Formula, Case, Method, Remark, Product-state bond length of the newly formed Si–Si bond [Å], new H-Si bond length in the product [Å]
clean Si(001)-2×1 with rebonded SB steps, "reaction SiH4(g) → SiH3* + H* (dissociative adsorption) at the two atoms of the upper terrace's last dimer (bare Si and bare Si), 4.73 nm² cell", r²SCAN+rVV10, "the steps were kept buckled, though a level form with spins is lower in some methods", 2.34, 1.49